Calculated properties

surface obtained by adding 7.2 Cl atoms per nm² to bare Mo(110), recoil ejection of MoCl from the surface, MoCl with its shared ligands kicked outward normal to the surface, its Mo bonded to 10 surface Mo and 1 surface Cl atoms, its Cl atoms making 2 bonds to surface Mo, Mo 1.90 Å under the uppermost atom, 0.84 nm², 0 K, one run at 10.42 eV recoil; r²SCAN molecular dynamics; magnetic moment within the MoCl's atomic spheres (at 14.59 fs) 0.00 μB; magnetic moment within the MoCl's atomic spheres (at 30 fs) 1.66 μB; magnetic moment within the MoCl's atomic spheres (at 44.56 fs) 2.65 μB; magnetic moment within the MoCl's atomic spheres (at 67.12 fs) 3.23 μB; magnetic moment within the MoCl's atomic spheres (at 88.94 fs) 3.54 μB; magnetic moment within the MoCl's atomic spheres (at 115.12 fs) 3.83 μB